[r2SCAN+rVV10] amorphous Si71Y29 oxynitride with 39% N (remark: a learned potential made the glass; this method failed its lab check; its conductivities tend to be low): 600 K thermal conductivity by the Allen-Feldman (AF) method = 1.01 W/(m K)
[r2SCAN+rVV10] amorphous indium zinc oxide (Zn/(In+Zn) = 0.27) (remark: a learned potential made the glass; this method failed its lab check; its conductivities tend to be low): 600 K thermal conductivity by the Allen-Feldman (AF) method = 0.879 W/(m K)
[r2SCAN+rVV10] amorphous Ta58Bi25Zn9Al8 oxide (remark: a learned potential made the glass; this method failed its lab check; its conductivities tend to be low): 600 K thermal conductivity by the Allen-Feldman (AF) method = 0.777 W/(m K)
[r2SCAN+rVV10] amorphous silicon aluminum oxynitride (Si0.79Al0.21O0.421N0.983) (remark: a learned potential made the glass; this method failed its lab check; its conductivities tend to be low): 100 K thermal conductivity by the Allen-Feldman (AF) method = 0.479 W/(m K), 150 K thermal conductivity by the Allen-Feldman (AF) method = 0.769 W/(m K), 200 K thermal conductivity by the Allen-Feldman (AF) method = 0.993 W/(m K), 250 K thermal conductivity by the Allen-Feldman (AF) method = 1.16 W/(m K), 400 K thermal conductivity by the Allen-Feldman (AF) method = 1.46 W/(m K), 500 K thermal conductivity by the Allen-Feldman (AF) method = 1.56 W/(m K)